wurtzite ZnS, +1.5% strain applied along the [0001] axis
functional: HSE06@PBE
calculated band gap: 3.4 eV
experiment: unstrained ZnS (2H, P63mc): band gap 3.91 eV (2 K, gap at Gamma)

Sn3Ge4SeTe6 in Cm, -1% isotropic strain within the (001) plane
functional: HSE06
calculated band gap: 0.5 eV